Computed values

MnGa (space group R3̄m, No. 166); DFT-HSE06; DOS near EF (about ±0.4 eV) 0.413 states/eV per atom; spin polarization around the Fermi energy -54.94 %; max. atomic spin moment ms 3.540 Bohr magnetons
HfTi₂MoN₄ (space group P3̄m1, No. 164); DFT-PBEsol; DOS near EF (about ±0.2 eV) 0.490 states/eV per atom; arithmetic mean of the Voigt and Reuss shear moduli 175.8 GPa; VRH Young's modulus 439.4 GPa; stiffness matrix element C11 484.7 GPa; stiffness matrix element C12 124.9 GPa; stiffness matrix element C13 209.2 GPa
Mn5FeCo6 (space group Cmmm), (010) surface, 11.9 Å film; DFT-PBEsol; magnetic moment 2.09 μB per atom
TlInTiF₆ (space group Cm, No. 8), S at the F position (S_F) (site 3 of 4), 1 out of 24; DFT-HSE06; calculated widest DOS gap near the Fermi level EF 1.445 eV; calculated occupied-unoccupied gap 1.445 eV; total spin moment ms of the cell 1 Bohr magnetons; max. atomic spin moment ms 0.200 Bohr magnetons